Crystal  System  Functional  Remark  Result
short-circuited W(111)/wurtzite AlN(0001)/W(111) capacitor  8 cation planes thick, bcc W strained to fit the film, abrupt single-domain model  LDA on r²SCAN+rVV10 geometries  the same calculation in r2SCAN+rVV10 missed its lab check; includes any change in the interface's bonding  Φ<sub>n</sub>(P away from electrode) − Φ<sub>n</sub>(P toward electrode) 0.21 eV
the reaction cyclo[CH2CH2CH2CHCHCH]* → chd* + H* on Ru/Si-terminated CsCl-type RuSi(110)  chd: 1,3-cyclohexadiene  harmonic transition-state theory on rev-vdW-DF2  this method missed its lab check on barriers  log10 k<sub>f</sub>(200 °C) in s⁻¹ 6.4; log10 k<sub>f</sub>(300 °C) in s⁻¹ 7.5; log10 k<sub>f</sub>(400 °C) in s⁻¹ 8.4; log10 of the reverse rate coefficient in s⁻¹ per surface site at 300 °C, for unit coverages of the reacting species 6.0